DFT results

compound & symmetry & system & method & remark & work function Φ [eV] \\
\hline
Ti6O & Cmmm & (100) surface, 8.8 Å film & PBEsol & - & 4.23 \\
CaMg4Pd2 & P42/mnm & (001) surface, 11.0 Å film & PBEsol & - & 3.76 \\
NiGeP3(010) slab & Cc & slab thickness = 21.1 Å & HISS & - & 4.72 \\
SrAgCu2Sb2(10-10) slab & P-3m1 & slab thickness = 15.2 Å & HSE06 & doubtful & 4.55 \\
Mg3Zn2Sn(110) slab & P4/mmm & slab thickness = 7.0 Å & HSE06 & - & 4.00 \\
BaAu3Ge(100) slab & I4mm & slab thickness = 9.5 Å & PBEsol & - & 3.73 \\
RuPtNiAl3(110) slab & P4mm & slab thickness = 6.4 Å & r²SCAN+rVV10 & - & 4.92 \\
Ag5Al & - & film with its surfaces parallel to the (11-20) planes, around 9 Å thick, {110} surface in the parent cubic setting, substitutional Au on the outermost Ag sites & MS-B86bl & - & 4.67 \\
Be6NiZn(11-20) slab & R-3m & slab thickness = 7.3 Å & HSE06 & - & 5.03 \\
LiFePb2O6 & - & (010) film, about 8 Å thick (on the ordered crystal's own axes) & LDA & not the ground state & 5.30 \\
VWGeSi3 & P4mm & (110) surface, 11.3 Å film & HSE06 & - & 4.16 \\
CoGa2 & Cmcm & (001) surface, 17.2 Å film & PBEsol & - & 4.34 \\
MoRu3Si2 & - & (110) film, about 8 Å thick (on the ordered crystal's own axes) & HSE06 & - & 4.78 \\
TaNbSi & - & film with its surfaces parallel to the (110) planes, ~9 Å thick ({112} of the parent tetragonal lattice), outermost Ta replaced by W & AM05 & - & 3.84 \\
ScCoP(010) slab & Pnma & slab thickness = 9.3 Å & HISS & - & 3.83 \\
BaCu2Si(10-10) slab & P6_3/mmc & slab thickness = 7.2 Å & PBEsol & - & 2.92 \\